{"formula": "ScAg2In", "sg": "Fm-3m", "case": "neutral In-on-Ag antisite, 64-atom cell, from the pure elements", "xc": "SG4", "remark": "doubtful: it includes the strain energy of another functional's geometry", "E_f [eV]": 0.10}